PBEsol gives a (010) slab of orthorhombic Al2InAs2Sb (space group Imm2, orthorhombic) (thickness t = 4.2 Å) a specific surface energy of 0.55 J/m². PBE predicts that a (100) slab of monoclinic Co4Ir (space group C2/m, monoclinic) (thickness t = 7.3 Å) has a total magnetic moment per atom of 1.44 Bohr magnetons per atom. EAM (force field) predicts that Co2AgCu4 (space group C2/m) (remark: without LO-TO splitting) has a maximum zone-center phonon frequency (no LO-TO splitting) of 256 cm^-1. r2SCAN+D3(BJ) predicts that Hf2SSe3 (space group Pm) has a volume of 24.4 Å3/atom. r2SCAN+rVV10 gives a sheet of Janus SnSSe (space group P3m1) (3 layers) (remark: doubtful) an electron affinity (EA) of 5.77 eV. PBEsol gives Se substituting for Cl in a sheet of AlCl3 (under +1% of biaxial strain in its plane, 4.17% Se) a cell spin magnetic moment of 1 μ_B and a highest spin moment of any atom of 0.520 μ_B. PBE predicts that rhombohedral ordered In0.5Al0.5BP2 (space group R3m, rhombohedral) (remark: doubtful: the average over energy may be far from the value at the Fermi level itself, and can even change the other way) has a density of electronic states g(E) within roughly 0.4 eV on either side of the Fermi level of 0.086 states/eV per atom. MACE-MPA-0+D3(BJ) (machine-learned potential) gives a vanadium-on-tin substitution in trigonal PtSnS2Se2 (space group P3m1, trigonal) (substitution level 1/4) an energy of substitution of -0.57 eV.